| Formula | Space group | Functional | Result | measured |
|---|---|---|---|---|
| MgMnTa4O12 | Cmmm | HSE | calculated density 7.92 g cm⁻³; E_hull (compound itself excluded from the hull) 7 meV atom⁻¹ | - |
| chalcopyrite copper gallium diselenide | I-42d | r²SCAN | calculated density 5.54 g cm⁻³; E_hull (compound itself excluded from the hull) -42 meV atom⁻¹; cohesive energy of the solid 3.52 eV atom⁻¹ | density 5.57 g/cm³ (chalcopyrite, 298 K), cohesive energy 3.456 eV per atom (heat of atomization) |
| CdGa7Al7PbAs16 | C2 | HSE | calculated density 4.81 g cm⁻³; E_hull (compound itself excluded from the hull) 30 meV atom⁻¹ | - |
| cubic yttrium oxide | - | r²SCAN | calculated density 5.02 g cm⁻³; E_hull (compound itself excluded from the hull) -550 meV atom⁻¹; cohesive energy of the solid 7.22 eV atom⁻¹ | density 5.03 g/cm³ (bcc), cohesive energy 7.257 eV per atom (heats of formation) |
| LiBiO2 | Ibam | r2SCAN+rVV10 | calculated density 7.36 g cm⁻³; E_hull (compound itself excluded from the hull) -15 meV atom⁻¹; cohesive energy of the solid 4.10 eV atom⁻¹ | - |
| MgGa2GeN4 | Pmn21 | r²SCAN | calculated density 5.26 g cm⁻³; E_hull (compound itself excluded from the hull) 4 meV atom⁻¹; cohesive energy of the solid 4.49 eV atom⁻¹ | - |
| Li4CaMo3O12 | I-42d | r²SCAN | calculated density 3.86 g cm⁻³; E_hull (compound itself excluded from the hull) 68 meV atom⁻¹; cohesive energy of the solid 5.35 eV atom⁻¹ | - |
| BaGa2Te2Se2 | Cccm | r2SCAN+rVV10 | calculated density 5.09 g cm⁻³; E_hull (compound itself excluded from the hull) 19 meV atom⁻¹; cohesive energy of the solid 3.76 eV atom⁻¹ | - |
| indium(I) sulfide (In2S) | P63/mmc | r²SCAN | calculated density 5.58 g cm⁻³; E_hull (compound itself excluded from the hull) 121 meV atom⁻¹; cohesive energy of the solid 2.93 eV atom⁻¹; density of states at the Fermi energy 0.32 per eV per atom | In2S (phase not stated): density 5.87 g/cm³ |
| monoclinic Sr2CdWO6 | - | r2SCAN+rVV10 | calculated density 6.97 g cm⁻³; E_hull (compound itself excluded from the hull) -10 meV atom⁻¹; cohesive energy of the solid 5.76 eV atom⁻¹ | - |
| K2SrAl4Si4 | I4/mmm | r²SCAN | calculated density 2.54 g cm⁻³; E_hull (compound itself excluded from the hull) 38 meV atom⁻¹; cohesive energy of the solid 3.53 eV atom⁻¹; density of states at the Fermi energy 0.22 per eV per atom | - |
| KAlSe2 | I4/mcm | r²SCAN | calculated density 3.55 g cm⁻³; E_hull (compound itself excluded from the hull) 31 meV atom⁻¹; cohesive energy of the solid 3.70 eV atom⁻¹ | - |